Simulation summary

* PtIn5 (space group I4/mcm), neutral In vacancy (10-fold site), 24-atom cell: DFT (r2SCAN) average outward movement of the atoms coordinating the defect site -0.161 Å, largest displacement of a host atom 0.221 Å
* YCoGa(10-10) surface (space group No. 189), film thickness 11.9 Å: HSE12s E_vac − EF 3.01 eV
* Ag2TeI4 (space group I4/m): HSEsol calculated band gap Eg 2.41 eV
* Au₃Sn₂Sb (space group No. 15): MS-B86bl N(E) within ~0.4 eV of EF 0.378 states/eV per atom
* corundum-type Ti2O3 (space group R-3c), Cr substituting for Ti, 25% Cr: OFR2 N(E) within ~0.4 eV of EF 0.510 states/eV per atom, spin polarization near EF 12.15 %, cell spin magnetic moment 2.185 Bohr magnetons, maximum site-projected spin moment 2.500 Bohr magnetons
* Sr2GeN2 (space group Cmce), (110) surface, 7.3 Å film: DFT (r2SCAN) VBM depth below vacuum 2.66 eV
* La₄Co₂Zn₃ (space group No. 10): DFT (r2SCAN) Zn–neighbour distance averaged over the 2 closest atoms 2.852 Å
* Sc₅Si₂Sb (space group No. 69), neutral scandium monovacancy (VSc) (4-fold site), 32-atom supercell, referenced to the pure elements: DFT (r2SCAN) E_form 1.55 eV
* MgNi4Al8 (space group C2/m), neutral Ni-on-Al antisite (10-fold site), 26-atom cell, from the pure elements: DFT (LDA) (remark: doubtful: it includes the strain energy of another functional's geometry) E_form -0.30 eV
* Hf₃Zr₂CN₄ (space group No. 107), phosphorus substitutional on carbon (PC), 1 of 5 replaced: hybrid DFT (HSE06) substitutional energy 1.71 eV
* BaScAs (space group No. 129): optB86b-vdW N(E) within ~0.4 eV of EF 1.077 states/eV per atom
* Ag₃VSSe₃ (space group No. 160), chlorine substitutional on sulfur (Cl(S)), 1 of 4 replaced: DFT (PBEsol) substitutional energy 0.22 eV